Calculated properties

| Formula | Space group | System | Functional | Remark | Result |
|---|---|---|---|---|---|
| CoPtNiAl3 | C2/m | (110) surface, 14.6 Å film | PBE | - | net moment 0.03 μB/atom |
| Si<sub>5</sub>CGe<sub>4</sub> | R3m | (11-20) slab, 7.5 Å film | r2SCAN | doubtful: it includes the strain energy of another functional's geometry | surface energy 0.94 J/m2 |